{"compound": "PH3(ads) on Si0.5Ge0.5(100)-(2×1)-Cl, with two Cl per dimer, one on each atom", "system": "coverage 0.82 per nm², intact", "method": "r2SCAN+rVV10", "remark": "one random arrangement of the alloy", "shortest nonbonded distance from adsorbate P to surface Cl [Å]": 3.55, "largest change in P-H bond length on adsorption [Å]": -0.001}